PBE gives P_N in wurtzite GaN (1-in-18 replacement) a unit-cell edge length a of 3.258 Å, a lattice parameter c of 5.315 Å, an average distance from the dopant site to its 4 nearest neighbors of 2.232 Å and a ΔV_atom/V_atom of 3.588 %.